Calculations on the (10-13) surface of ZrBeB in P63/mmc with DFT (r2SCAN) yield a work function Φ of 3.67 eV.

With r2SCAN+rVV10, we obtain for a (001)-oriented NdBi$_2$ surface in Cmcm a work function Φ of 3.90 eV.

With DFT (r2SCAN), we obtain for a (01$\bar{1}$2)-oriented IrAlSi$_6$ surface in R$\bar{3}$m a work function Φ of 4.59 eV.

With DFT (r2SCAN), we obtain for a (131)-oriented Ta$_5$W$_2$Mo$_2$B$_2$ surface in Cmmm a work function Φ of 4.36 eV.

With DFT (r2SCAN), we obtain for a (101)-oriented Fe$_5$RuBe$_4$Si$_6$ surface in I4/mmm (spin-unpolarized) a work function Φ of 4.74 eV.

With r2SCAN+rVV10, we obtain for the (211) surface of Zr5SnTe2 in I4/mcm a work function Φ of 3.81 eV.

Calculations on the (231) surface of Ni4Pt in I4/m with DFT (r2SCAN) yield a work function Φ of 4.65 eV.

With DFT (r2SCAN), we obtain for the (110) surface of Li2MgAg in Fm-3m a work function Φ of 3.42 eV.

Calculations on a (01$\bar{1}$1)-oriented Pt$_2$Ga$_3$ surface in P$\bar{3}$m1 with DFT (r2SCAN) yield a work function Φ of 4.47 eV.

With DFT (r2SCAN), we obtain for a (210)-oriented cubic Laves phase LuCo$_2$ surface in Fd$\bar{3}$m a work function Φ of 3.37 eV.

With r2SCAN+rVV10, we obtain for a (211)-oriented PbTe$_3$ surface in P4/mmm a work function Φ of 4.55 eV.

Calculations on a (102)-oriented chalcopyrite-type CuPN$_2$ surface with r2SCAN+rVV10 yield a work function Φ of 5.54 eV.

Calculations on a (041)-oriented TiCoB$_4$ surface in Pbam (spin-unpolarized) with DFT (r2SCAN) yield a work function Φ of 4.84 eV.

Calculations on a (0001)-oriented YZnSn surface in P6$_3$/mmc with DFT (r2SCAN) yield a work function Φ of 2.16 eV.

With r2SCAN+rVV10, we obtain for a (01$\bar{1}$1)-oriented In$_2$Te surface in P$\bar{3}$m1 a work function Φ of 3.79 eV.

Calculations on the (110) surface of YRuBeB in Pna21 with DFT (r2SCAN) yield a work function Φ of 2.62 eV.

With DFT (r2SCAN), we obtain for the (131) surface of Hf3GeN in Cmcm a work function Φ of 3.78 eV.

With DFT (r2SCAN), we obtain for the (411) surface of Ta5GaSn2 in I4/mcm a work function Φ of 4.22 eV.

Calculations on a (113)-oriented Zr$_4$Si$_7$ surface in P$\bar{4}$m2 with DFT (r2SCAN) yield a work function Φ of 4.20 eV.

With DFT (PBEsol), we obtain for a (331)-oriented W$_2$MoTc surface in Fm$\bar{3}$m a work function Φ of 4.48 eV.

With DFT (r2SCAN), we obtain for a (010)-oriented Y$_3$Pt$_3$InSb$_2$ surface in Imm2 a work function Φ of 3.72 eV.

Calculations on a (10$\bar{1}$0)-oriented Sc$_2$NS surface in P6$_3$/mmc with DFT (r2SCAN) yield a work function Φ of 3.02 eV.

Calculations on the (0001) surface of NaSiB3 in R-3m with r2SCAN+rVV10 yield a work function Φ of 3.54 eV.

With DFT (r2SCAN), we obtain for a (0001)-oriented Ni$_2$Be$_3$Si surface in R$\bar{3}$m (spin-unpolarized) a work function Φ of 4.84 eV.

With DFT (r2SCAN), we obtain for a (231)-oriented PtZn$_4$ surface in I4/m a work function Φ of 4.41 eV.

With DFT (r2SCAN), we obtain for the (110) surface of Ni4GaO8 in I-4m2 a work function Φ of 5.53 eV.

With DFT (r2SCAN), we obtain for a (112)-oriented Mn$_3$Al$_5$ surface in I4/mmm a work function Φ of 4.18 eV.

Calculations on a (20$\bar{1}$)-oriented Ba$_3$MgAu$_3$ surface in C2/m with DFT (r2SCAN) yield a work function Φ of 2.26 eV.

Calculations on a (013)-oriented Cs$_2$Au$_3$ surface in Immm with r2SCAN+rVV10 yield a work function Φ of 1.90 eV.

Calculations on a (130)-oriented C49 zirconium disilicide surface with DFT (r2SCAN) yield a work function Φ of 4.22 eV. Experiment gives ZrSi2 (Cmcm) a work function of 3.95 eV.

Calculations on a (21$\bar{1}$)-oriented Zr$_5$Mo surface in C2/m with DFT (r2SCAN) yield a work function Φ of 3.23 eV.

Calculations on a (001)-oriented ZnGe$_3$As$_2$ surface in I$\bar{4}$m2 with DFT (r2SCAN) yield a work function Φ of 4.32 eV.